With B2GP-PLYP-D3(BJ)//ωB97X-D3(BJ), we obtain for gaseous SiH2(iBu) (name: dihydrido(isobutyl)silicon) an adiabatic electron affinity (AEA) of 1.12 eV.
With CCSD(T)//ωB97X-D3(BJ), we obtain for gaseous PHF2 (name: difluorophosphine) (remark: not checked against measurements; the ion is at best metastable) an adiabatic electron affinity (AEA) of -0.05 eV and a vertical detachment energy (VDE) of the anion of 2.59 eV.
Calculations on gaseous SiCl2Br2 (name: dibromodichlorosilane) with ωB97M-V//ωB97X-D3(BJ) (remark: not checked against measurements) yield an adiabatic electron affinity (AEA) of 1.07 eV and a vertical detachment energy (VDE) of the anion of 2.85 eV.
With ωB97M-V//ωB97X-D3(BJ), we obtain for gaseous ReH3 (name: rhenium trihydride) (remark: not checked against measurements; a ground state's spin is unsure; the ion may have a lower form) an adiabatic electron affinity (AEA) of 1.43 eV.
Calculations on gaseous Fe(CO)2(NMe3) (name: dicarbonyl(trimethylamine)iron) with ωB97M-V//ωB97X-D3(BJ) (remark: not checked against measurements; the ion is at best metastable; spin-contaminated; a ground state's spin is unsure) yield an adiabatic electron affinity (AEA) of -0.06 eV.
Calculations on gaseous C2F5Cl (name: chloropentafluoroethane) with PBE0-D3(BJ)//ωB97X-D3(BJ) (remark: not checked against measurements) yield an adiabatic electron affinity (AEA) with a strongly stretched anion geometry of 0.68 eV and a vertical photodetachment energy of the anion (markedly stretched structure) of 3.19 eV.
Calculations on gaseous CF2ClCF2Cl (name: 1,2-dichlorotetrafluoroethane) with r2SCAN-D4//ωB97X-D3(BJ) (remark: not checked against measurements) yield an adiabatic electron affinity (AEA) with a strongly stretched anion geometry of 1.05 eV and a vertical photodetachment energy of the anion (markedly stretched structure) of 3.03 eV.
Calculations on gaseous BCl (name: boron monochloride) with CCSD(T)//ωB97X-D3(BJ) (remark: not checked against measurements; more diffuse functions might bind the anion more; the ion is at best metastable) yield an adiabatic electron affinity (AEA) of -0.13 eV and a vertical detachment energy (VDE) of the anion of 0.08 eV.
Calculations on gaseous V(NH2)2 (name: diamidovanadium) with B2GP-PLYP-D3(BJ)//ωB97X-D3(BJ) (remark: not checked against measurements; a ground state's spin is unsure; the ion may have a lower form) yield an adiabatic electron affinity (AEA) of 0.24 eV and a vertical detachment energy (VDE) of the anion of 0.60 eV.
Calculations on gaseous SiH2ClI (name: chloroiodosilane) with CCSD(T)//ωB97X-D3(BJ) (remark: not checked against measurements) yield an adiabatic electron affinity (AEA) of 0.73 eV and a vertical detachment energy (VDE) of the anion of 2.44 eV.
With r2SCAN-D4//ωB97X-D3(BJ), we obtain for gaseous SiF(OH) (name: fluoro(hydroxo)silicon) (remark: not checked against measurements; more diffuse functions might bind the anion more; the ion is at best metastable) an adiabatic electron affinity (AEA) of 0.14 eV and a vertical detachment energy (VDE) of the anion of 0.36 eV.
With B2GP-PLYP-D3(BJ)//ωB97X-D3(BJ), we obtain for gaseous B(tBu)Cl2 (name: (tert-butyl)dichloroborane) (remark: not checked against measurements) an adiabatic electron affinity (AEA) of 0.16 eV and a vertical detachment energy (VDE) of the anion of 1.21 eV.
With ωB97M-V//ωB97X-D3(BJ), we obtain for gaseous CH3CH2OSi(CH2CH2)(OCH2CH3)2 (remark: not checked against measurements) an adiabatic electron affinity (AEA) for forming the rearranged anion of 0.67 eV.
With CCSD(T)//ωB97X-D3(BJ), we obtain for gaseous iPrCp (name: isopropylcyclopentadienyl radical) an adiabatic electron affinity (AEA) of 1.77 eV.
With ωB97M-V//ωB97X-D3(BJ), we obtain for gaseous TaCpCl3 (name: trichloro(cyclopentadienyl)tantalum) (remark: not checked against measurements; a ground state's spin is unsure) an adiabatic electron affinity (AEA) of 1.49 eV.
Calculations on gaseous Hf(NHMe)3 (name: tris(methylamido)hafnium) with ωB97M-V//ωB97X-D3(BJ) (remark: not checked against measurements) yield an adiabatic electron affinity (AEA) of 0.19 eV.